reaction Ru(cyclo[C(C(CH3)2)CHCHC(CH3)CHCH])(chd)* → Ru(chd)* + cyclo[C(C(CH3)2)CHCHC(CH3)CHCH]* on Ru(10-11), chd: 1,3-cyclohexadiene by rev-vdW-DF2 (remark: this method puts whole depositions too far uphill) → reaction energy E_rxn, non-interacting separate adsorbates -0.91 eV
aqueous GeH₂(SiH₃)-SiH₃ + OH⁻ reaction (Ge–Si cleavage, SiGe cluster model), 1 M etchant, +3 explicit H2O, direct reaction, no adduct formed by DLPNO-CCSD(T)/CBS//B3LYP-D4 plus ωB97M-V/SMD solvation (remark: this method missed its lab check; no saddle was found, so a constrained structure stands in for it) → TS1 Gibbs energy at 25 °C referenced to the separated reactants (germanium–oxygen bond formation, germanium–silicon bond cleavage and hydrogen transfer) 127.1 kJ/mol
SiCl₃I* → SiCl₂I* + Cl* on Si-terminated TiSi(210) (b < c < a) by rev-vdW-DF2 (remark: this method missed its lab check; DFT didn't follow the whole path) → forward activation barrier from the adsorbed reactant 0.26 eV, TS energy vs. gas-phase reactant -0.59 eV
gaseous InCl3(NHMe2), name: trichloro(dimethylamine)indium by ωB97X-D3(BJ) → zero-point vibrational energy 2.719 eV
amorphous SiO2 with 4.1 OH per nm², reaction [C2H3O2]* + Zr(NMe2)4 → NMe2* + [C2H3O2]Zr(NMe2)3 (Zr(NMe2)4 = tetrakis(dimethylamido)zirconium) at a full inhibitor layer of acetic acid (bound by AcOH + OH* → C2H3O2* + H2O; 3.4 per nm²), 1.45 nm² cell by HSE06-D3(BJ)//r2SCAN+rVV10 (remark: not checked against measurements; from a constrained structure, not a true saddle; one patch of a glass that a learned potential made; the slab has a lower form) → ETS − E(separated reactants) -0.60 eV, activation barrier relative to the adsorbed state 0.40 eV
amorphous HfO₂ surface with an OH density of 6.7 nm⁻², reaction OH* + HCOOH → O2CH* + H2O, 1.19 nm² surface unit cell by optB88-vdW//r2SCAN+rVV10 (remark: not checked against measurements; one patch of a glass that a learned potential made) → reaction energy from the separated reactants to the adsorbed products -1.50 eV, ΔE_rxn (separated reactants → separated products) -0.39 eV, E_des of the gaseous product 1.11 eV
clean tungsten (110) surface, reaction Ru(tmm)(CO)3 → Ru(CO)3* + tmm* (Ru(tmm)(CO)3 = tricarbonyl(trimethylenemethane)ruthenium), 1.13 nm² surface unit cell by rev-vdW-DF2//r2SCAN+rVV10 (remark: r2SCAN+rVV10 missed its lab check on barriers; a higher saddle may lie on the way; the adsorbed molecule has a nearly broken bond) → activation barrier relative to the adsorbed state 0.99 eV
amorphous InGaZnO4 (cooled at 3 K/ps), O atom (bonded to 1 In, 1 Ga and 2 Zn at 1.92 to 2.31 Å), defect-free, quenched sample 2 by HSE06 on r2SCAN geometries (remark: such values missed their lab check; a learned potential made the glass) → ¹⁷O C_Q 1.87 MHz
isolated H⁰–K⁰ atom pair, lowest electronic state found, head-on collision, vs. center-of-mass energy by scalar-relativistic MP2 (remark: not checked against measurements) → distance of closest approach at 1 eV 1.441 Å, distance of closest approach at 3 eV 1.272 Å, distance of closest approach at 10 eV 0.967 Å, distance of closest approach at 30 eV 0.677 Å, distance of closest approach at 100 eV 0.4438 Å, distance of closest approach at 1000 eV 0.1303 Å
amorphous In-Zn-O with In:Zn = 2:1, O atom (bonded to 3 In and 1 Zn; 2.73 Å from the defect) at an O vacancy (charge +2; the missing O was bonded to 3 In; nearest metals In at 2.1 Å, In at 2.6 Å, In at 3.4 Å, In at 3.5 Å and In at 3.5 Å) by LAK on r2SCAN geometries (remark: such values missed their lab check; a learned potential made the glass) → ¹⁷O C_Q -2.91 MHz
Sr-substituted polar orthorhombic HfO₂ with Sr on 3.12% of cation sites and 1.56% of the O sites vacant to compensate it, Hf₃₁SrO₆₃ SQS (one configuration), (111) film, in-plane strain -1% biaxial, single domain, long axis labelled 1, polarization axis labelled 3 with its sense taken from the fluorite parent by r2SCAN+rVV10 (remark: not checked against measurements) → elastic constant C11 415 GPa, elastic constant C22 396 GPa, elastic constant C33 388 GPa, elastic constant C23 130 GPa, elastic constant C13 127 GPa, elastic constant C12 163 GPa
4H-silicon carbide [#186], B–O defect pair (BC–OC), 4H polytype, charge -1, C1 symmetry, atom: the defect's B, with 4 Si as neighbours by r2SCAN meta-GGA → Einstein frequency along the stiffest axis (all other atoms fixed) 790 1/cm, Einstein wavenumber along the intermediate principal axis (all other atoms fixed) 771 1/cm, Einstein-oscillator wavenumber ν̃_E for one atom vibrating along its axis of smallest force constant in an otherwise rigid lattice 707 1/cm
gaseous [Bi(OiPr)3]2 by PBE0-D3(BJ) → molecular dipole 0.31 D, highest occupied molecular orbital (HOMO) energy -6.90 eV, calculated energy difference between the LUMO and the HOMO 6.08 eV, zero-point energy (ZPE) 1543.3 kJ/mol, entropy at 298 K and standard pressure 950 J/(mol K), calculated harmonic wavenumber of the strongest IR absorption band 1151 1/cm
dissociation of aqueous [WO₂(C₂H₄O₂)(OH)₂(H₂O)] into H⁺ and [WO₂(C₂H₃O₂)(OH)₂(H₂O)]⁻, ligand, in any protonation state: acetate by r2SCAN-D4/SMD//B3LYP-D4 with no outer waters and a literature proton hydration energy (remark: the same calculation in ωB97M-V/SMD missed its lab check; the method's mean absolute error on like measurements is 4.0 log units) → dissociation constant (pKa, 25 °C) 1.6
gas-phase ion-pair formation e⁻ + BCl2(NMe2) → BCl2⁺ + NMe2⁻ + e⁻ by ωB97M-V//ωB97X-D3(BJ) (remark: not checked against measurements) → thermochemical threshold Eth(0 K) 12.16 eV
aqueous cleavage of the Si-O bond of SiH2(SiH3)-OH (a cluster model of silicon) by HF2⁻, plus 3 explicit H2O, etchant conc. 1 M, proceeding associatively by LC-ωPBE-D3(BJ)/SMD//B3LYP-D4 (remark: this method missed its lab check; the change with temperature is unreliable) → common logarithm of the transition-state theory (TST) rate per bond per second in 1 molar etchant at 80 °C 2.3
bare TiN(100) surface, bis(cyclopentadienyl)ruthenium adsorbed on a full inhibitor layer of butanal (bound by butanal → C4H7O* + ½ H2; 5.6 per nm²), cell footprint 1.78 nm², gas pressure set to 10 Pa by transition-state theory on optB88-vdW//r2SCAN+rVV10 (remark: not checked against measurements; with estimated vibrations) → log10(θ) at adsorption-desorption equilibrium for the intact molecule, 250 °C, reactions ignored -5.7
amorphous Si₃N₄ surface with 4.3 NH₂ nm⁻² and 4.3 NH nm⁻², reaction N-H* + MoO2Br2 → N-MoO2Br* + HBr at a full inhibitor layer of acetic acid (bound by AcOH + NH2* → C2H3O2* + NH3; 4.3 per nm²), cell footprint 1.16 nm², gas pressure set to 10 Pa by transition-state theory on rev-vdW-DF2//r2SCAN+rVV10 (remark: not checked against measurements; its edge-sharing tetrahedra may be unusually reactive; one patch of a glass that a learned potential made; the slab has a lower form; with estimated vibrations) → lg(r_net / s⁻¹) per site, competing pathways excluded, T = 250 °C -7.1, lg(r_net / s⁻¹) per site, competing pathways excluded, T = 400 °C -5.6, lg(r_net / s⁻¹) per site, competing pathways excluded, T = 550 °C -4.7
Ga-doped layered hexagonal Al₀.₇₅Sc₀.₂₅N (8.33% of cation sites, layers held flat), epitaxially strained to the (0001) plane of the wurtzite phase at -2% biaxial strain, single Al₃₂Sc₁₂Ga₄N₄₈ SQS by r2SCAN+rVV10 → effective CN of N 3.1, average bond distance of N to its bonded neighbors 1.828 Å
5-atom Ru cluster on bare W-terminated WC(0001), energetically best mounded or standing shape by r2SCAN+rVV10 → d_min(Ru-Ru) in the cluster 2.54 Å, nearest-neighbour distance to surface W 2.38 Å, overall charge state of the cluster from Bader charge analysis -1.49 e, Hirshfeld-partitioned net spin moment on the supported cluster 3.4 μ_B, cluster–support adhesion energy, E_adh (gas-phase cluster fixed in the adsorbed geometry as reference, positive for binding) 15.54 eV
Ta at the bcc Mo Σ5 (210)[001] symmetric tilt GB, most open Mo substitutional site, solute coverage 1/0.89 nm⁻² by r2SCAN meta-GGA (remark: this method missed its lab check) → energy change on moving the solute from a substitutional site in bulk Mo to the segregation site -0.13 eV
gaseous RuI, name: ruthenium monoiodide by ωB97M-V without VV10//ωB97X-D3(BJ) (remark: not checked against measurements) → electronic contribution to the mean static polarizability 15.7 Å3
amorphous In-Zn-O with In:Zn = 1:3, Zn atom (bonded to 4 O; 3.51 Å from the defect) at an O vacancy (charge +2; the missing O was bonded to 2 In and 2 Zn; nearest metals In at 2.2 Å, Zn at 2.5 Å, Zn at 2.5 Å, In at 2.7 Å and In at 3.2 Å) by r2SCAN meta-GGA (remark: not checked against measurements; a learned potential made the glass; without the cell's charged background, about 0.2 eV higher per unit of positive charge; with the core hole its sign may differ) → initial-state Zn 1s core-level binding energy shift relative to the Zn average in the defect-free film 0.02 eV, Zn 1s binding energy shift in the initial-state approximation, relative to the same atom without the defect -0.06 eV
polar orthorhombic (Pca21) HfO₂ with Lu on 3.12% of the cation sites and Nb on 3.12% of the cation sites, fully relaxed, one Hf₃₀LuNbO₆₄ SQS, uniform shift-across (SA) switching path through Pbcm, O passing through the cation planes by DFT (PBEsol) (remark: not checked against measurements) → barrier height for polarization switching 164.0 meV per formula unit, total energy change on polarization reversal with the dopant configuration frozen 0.3 meV per formula unit, c-axis spontaneous polarization, half the polarization change on switching 67.7 μC/cm²
SiHI* → SiH* + I* on the Si-terminated (101̄1) surface of hexagonal MoSi₂ by r2SCAN+rVV10//rev-vdW-DF2 (remark: the same calculation in rev-vdW-DF2 missed its lab check; the surface itself rearranges) → forward activation barrier from the adsorbed reactant 0.35 eV
rock salt GaN with In on 25% of the cation sites, stress-free, one quasi-random Ga36In12N48 cell by r2SCAN+rVV10 → mean Ga charge state from Bader partitioning, positive for electron loss 1.70 e, mean In charge state from Bader partitioning, positive for electron loss 1.69 e, mean N charge state from Bader partitioning, positive for electron loss -1.70 e
reactant complex of the gas-phase abstraction Ru(cymene)(tmm) + H → Ru(cyclo[C(C(CH3)2)CHCHC(CH3)CHCH])(tmm) + H2, doublet; cymene: p-cymene, tmm: trimethylenemethane by ωB97X-D3(BJ) → entropy with respect to the infinitely separated reactants (298 K, 1 bar) -66.6 J/(mol K), Hirshfeld charge of the first reactant fragment -0.02 e, α minus β electron population on the first reactant's atoms 0.04
the reaction Rh(CH2CHCHCH2)* → Rh(CH2CHCHCH)* + H* on Rh(111) by RPBE//rev-vdW-DF2 (remark: this method puts whole depositions too far uphill) → reaction energy E_rxn, non-interacting separate adsorbates 0.11 eV
one Mo atom on free-standing monolayer InSe with one Se vacancy in the upper face by r2SCAN+rVV10 (remark: not checked against measurements; the highest hop lies on one face, not in the crossing; leaving the opening costs more) → through-sheet diffusion barrier from the deepest site 3.01 eV
a free-standing (110) film of 8 cation layers cut from tetragonal (P42/nmc) ZrO2, indexed on a 3.6 × 3.6 × 5.2 Å cell, with 2 H2O taken up on each face per 26 Å² cell by one-shot HSE06 on r2SCAN+rVV10 orbitals and geometries (remark: not checked against measurements; sensitive to the arrangement of H; the k-mesh can miss a band edge) → VBM depth below the mean vacuum level of the two faces 6.75 eV, electron affinity referenced to the mean vacuum level of the two surfaces 0.90 eV, calculated band-gap energy (counting any surface states) 5.85 eV
cuprite (cuprous oxide), Pd replacing Cu (PdCu) by r2SCAN with HSE06 band edges → upper limit of the stable charge-state range 1 e, lowest stable charge state q -1 e
the gas-phase ion-pair formation e⁻ + RuO2Br → RuOBr⁺ + O⁻ + e⁻ by PBE0-D3(BJ)//ωB97X-D3(BJ) (remark: not checked against measurements; a ground state's spin is unsure) → thermochemical threshold Eth(0 K) 12.50 eV